DFT results

We ran r2SCAN on Rh5B4 [P63/mmc] and found that its shear modulus is 92 GPa and its Young's modulus is 248 GPa.
We ran r2SCAN+rVV10 on PrCuGe2 [Cmcm] and found that its shear modulus is 49 GPa and its Young's modulus is 126 GPa.
We ran r2SCAN+rVV10 on Ba6Pt3Bi [P21/m] and found that its shear modulus is 12 GPa and its Young's modulus is 33 GPa.
We ran r2SCAN+rVV10 on ordered CdSiAs0.5P1.5 [P-4] and found that its shear modulus is 40 GPa and its Young's modulus is 103 GPa.
When Ca32Ti7MoN32 [P1] is calculated with PBEsol, the shear modulus is 45 GPa and the Young's modulus is 117 GPa.
We ran PBEsol on BiInO2 [P63/mmc] and found that its shear modulus is 40 GPa and its Young's modulus is 109 GPa.
We ran PBEsol on Y2Fe2Ga2C [C2/m] and found that its shear modulus is 57 GPa and its Young's modulus is 146 GPa.
When CaZrN2 [R-3m] is calculated with LDA, the shear modulus is 140 GPa and the Young's modulus is 337 GPa.
When Mn3WO6 [R-3] is calculated with r2SCAN+rVV10, the shear modulus is 48 GPa and the Young's modulus is 130 GPa.
When InSb2Te [P4/mmm] is calculated with r2SCAN+rVV10, the shear modulus is 25 GPa and the Young's modulus is 66 GPa.
When Ruddlesden-Popper Ba2ZrO4 [I4/mmm] is calculated with r2SCAN, the shear modulus is 59 GPa and the Young's modulus is 152 GPa.
We ran r2SCAN+rVV10 on Pt2Al3 [P-3m1] and found that its shear modulus is 87 GPa and its Young's modulus is 223 GPa.
When Gd(SH)S [P21/c] is calculated with r2SCAN+rVV10, the shear modulus is 24 GPa and the Young's modulus is 63 GPa.
We ran r2SCAN+rVV10 on Sc2Hf3Ge4 [P21/c] and found that its shear modulus is 71 GPa and its Young's modulus is 177 GPa.
We ran r2SCAN on Ag3Zn [Cmce] and found that its shear modulus is 32 GPa and its Young's modulus is 88 GPa.
When Er5Au2Bi [I4/mcm] is calculated with r2SCAN+rVV10, the shear modulus is 29 GPa and the Young's modulus is 77 GPa.